DFT results

At the optB88-vdW//rev-vdW-DF2 level, Si₂H₆* → SiH₃SiH₂* + H* on Rh(111) precovered with 6.0 Cl/nm² (in-plane cell area 1.01 nm²) (remark: the same calculation in rev-vdW-DF2 missed its lab check on clean surfaces' barriers; the saddle has no imaginary mode on a rigid slab; the saddle is mainly another motion than the bond's breaking) shows a transition-state energy relative to the gas-phase reactant of -0.42 eV.

According to RPBE//rev-vdW-DF2, the reaction Ru(cymene)(chd)* → Ru(cyclo[CH2CHCHCHCHCH])(cymene)* + H* on Ru(10-11) (chd: 1,3-cyclohexadiene, cymene: p-cymene) (remark: a lower path, on which other bonds change too, may exist) has a transition-state energy relative to the gas-phase reactant of 1.08 eV.

According to RPBE//rev-vdW-DF2, CH₃OH* → CH₃O* + H* on Mo(110) precovered with 10.7 F/nm² (in-plane cell area 1.12 nm²) (remark: the layer has a lower arrangement that the search missed; the barrier may be too high, as the path starts above the reactants' lowest state; counts from the reactant's rearranged layer; the top may be too high, as its layer is in a higher form than the reactant's; any barrier to entering the layer is left out) has a transition-state energy relative to the gas-phase reactant of 0.91 eV.

At the rev-vdW-DF2 level, SiCl₂I₂* → SiClI₂* + Cl* on the Si-terminated tetragonal WSi₂(112) surface (remark: this method missed its lab check; further bonds break past the saddle) shows a transition-state energy relative to the gas-phase reactant of -0.86 eV.

According to RPBE//rev-vdW-DF2, the decomposition of chemisorbed or physisorbed CH₄ to surface-bound CH₃ and H on Co/Si-terminated CoSi(100) has a transition-state energy relative to the gas-phase reactant of 0.95 eV.

At the RPBE//rev-vdW-DF2 level, the reaction Ta(N(CH3)2)5* → Ta(CH3NCH2)(N(CH3)2)4* + H* on Si-terminated TaSi2(10-12) (remark: the barrier may be too low, as DFT didn't follow the whole path; the top lies below the separated reactants or products) shows a transition-state energy relative to the gas-phase reactant of 0.64 eV.

At the r2SCAN+rVV10//rev-vdW-DF2 level, the reaction MoO2Cl2* → MoOCl2* + O* on Si-terminated tetragonal MoSi2(112) precovered with 7.3 H per nm² (1.24 nm² cell) (remark: the same calculation in rev-vdW-DF2 missed its lab check on clean surfaces' barriers; the surface itself rearranges; the layer rearranges into a higher form than its reference, and a lower one may exist) shows a transition-state energy relative to the gas-phase reactant of -2.69 eV.